Calculated properties

calcium tetraborate in Pnma by r²SCAN → bulk modulus B 150 GPa
Si37C35 in P3m1 by r²SCAN → bulk modulus B 220 GPa
rhenium technetium carbide Re3TcC2 in P63/mmc by r²SCAN → bulk modulus B 410 GPa
copper vanadium oxide CuVO4 in C2/c by r²SCAN+U → bulk modulus B 43 GPa
CaMgAl2Te2S3 in P3m1 by r²SCAN+rVV10 → bulk modulus B 35 GPa
thallium indium aluminum sulfide Tl3In3Al2S8 in Cc by r²SCAN+rVV10 → bulk modulus B 28 GPa
Au2Al3Pb in P-3m1 by r²SCAN → bulk modulus B 69 GPa
BaAl2ON2 in Pca21 by r²SCAN+rVV10 → bulk modulus B 67 GPa
Ni-Ga-Al compound Ni3Ga2Al in P212121 by r²SCAN → bulk modulus B 168 GPa
Ba6Sr20MgO26 in Cm by r²SCAN → bulk modulus B 80 GPa
molybdenum(VI) oxide in P21 by r²SCAN → bulk modulus B 95 GPa
cerium thorium oxide CeThO4 in I41/amd by r²SCAN+rVV10 → bulk modulus B 199 GPa
holmium tungsten oxide Ho2W3O12 in R-3c by r²SCAN → bulk modulus B 50 GPa
calcium scandium oxide Ca3Sc4O9 in Amm2 by r²SCAN → bulk modulus B 153 GPa
titanium oxide Ti7O3 in P63 by PBEsol → bulk modulus B 184 GPa
Mn3Pd6Pb in P4/mmm by r²SCAN → bulk modulus B 141 GPa